Calculated properties

r2SCAN+D3(BJ) gives In3GaTe4 in R3m a hole mass (harmonic mean over directions) of 0.185 m_e.
r2SCAN predicts that orthorhombic Ac<sub>4</sub>N<sub>2</sub>O<sub>2</sub>BrCl in C222 (remark: doubtful) has a hole mass (harmonic mean over directions) of 1.427 m_e.